Compound & Symmetry & Functional & Result \\
\hline
Sc8CO3N4 & R-3m & DFT (r2SCAN) & ε″ (interband, 3 eV) 3.6; ε″ (interband, 5 eV) 4.6 \\
Mg3Ni4Ga2 & C2/m & DFT (r2SCAN) & ε″ (interband, 0.5 eV) 83; ε″ (interband, 0.75 eV) 38; ε″ (interband, 1 eV) 24; ε″ (interband, 1.25 eV) 19; ε″ (interband, 1.5 eV) 16; ε″ (interband, 2 eV) 13 \\
PSn2Zr6 & P-62m, hexagonal & DFT (r2SCAN) & ε″ (interband, 0.5 eV) 45; ε″ (interband, 0.75 eV) 44; ε″ (interband, 1 eV) 37; ε″ (interband, 1.25 eV) 35; ε″ (interband, 1.5 eV) 30; ε″ (interband, 2 eV) 19 \\
HfScW4 & F-43m, cubic & DFT (r2SCAN) & ε″ (interband, 0.5 eV) 51; ε″ (interband, 0.75 eV) 66; ε″ (interband, 1 eV) 45; ε″ (interband, 1.25 eV) 32; ε″ (interband, 1.5 eV) 26; ε″ (interband, 2 eV) 31 \\
YHf3Pd12 & P4/mmm & DFT (r2SCAN) & ε″ (interband, 0.5 eV) 6.2; ε″ (interband, 0.75 eV) 3.5; ε″ (interband, 1 eV) 5.1; ε″ (interband, 1.25 eV) 6.7; ε″ (interband, 1.5 eV) 11; ε″ (interband, 2 eV) 30 \\
AuZn11Zr & C2/m, monoclinic & DFT (r2SCAN) & ε″ (interband, 0.5 eV) 77; ε″ (interband, 0.75 eV) 58; ε″ (interband, 1 eV) 40; ε″ (interband, 1.25 eV) 29; ε″ (interband, 1.5 eV) 26; ε″ (interband, 2 eV) 24 \\
La3IrPd & C2/m & DFT (r2SCAN) & ε″ (interband, 0.5 eV) 57; ε″ (interband, 0.75 eV) 41; ε″ (interband, 1 eV) 35; ε″ (interband, 1.25 eV) 25; ε″ (interband, 1.5 eV) 19; ε″ (interband, 2 eV) 13 \\
GeIr2Zr2 & C2/c, monoclinic & DFT (r2SCAN) & ε″ (interband, 0.5 eV) 78; ε″ (interband, 0.75 eV) 56; ε″ (interband, 1 eV) 42; ε″ (interband, 1.25 eV) 30; ε″ (interband, 1.5 eV) 24; ε″ (interband, 2 eV) 22 \\
Au5PtZn6 & Immm, orthorhombic & DFT (r2SCAN) & ε″ (interband, 0.5 eV) 58; ε″ (interband, 0.75 eV) 28; ε″ (interband, 1 eV) 16; ε″ (interband, 1.25 eV) 8.1; ε″ (interband, 1.5 eV) 5.3; ε″ (interband, 2 eV) 5.1 \\
cubic perovskite barium metagermanate & - & DFT (r2SCAN) & ε″ (interband, 3 eV) 0.91; ε″ (interband, 5 eV) 0.90 \\
BiCaPd & Pnma, orthorhombic & DFT (r2SCAN) & ε″ (interband, 3 eV) 14; ε″ (interband, 5 eV) 5.5 \\
InMg3Pt & Pmmn, orthorhombic & DFT (r2SCAN) & ε″ (interband, 3 eV) 7.4; ε″ (interband, 5 eV) 3.3 \\
CrFe4Pt & F-43m, cubic & DFT (r2SCAN) & ε″ (interband, 3 eV) 19; ε″ (interband, 5 eV) 7.7 \\
Al5Rh4Ru & P4/mmm, tetragonal & DFT (r2SCAN) & ε″ (interband, 3 eV) 12; ε″ (interband, 5 eV) 5.5 \\
1T'-WTe2 & P21/m & r2SCAN+rVV10 & ε″ (interband, 3 eV) 11; ε″ (interband, 5 eV) 13 \\
Hf2InP & R-3m, rhombohedral & DFT (r2SCAN) & ε″ (interband, 0.5 eV) 36; ε″ (interband, 0.75 eV) 40; ε″ (interband, 1 eV) 34; ε″ (interband, 1.25 eV) 30; ε″ (interband, 1.5 eV) 32; ε″ (interband, 2 eV) 20 \\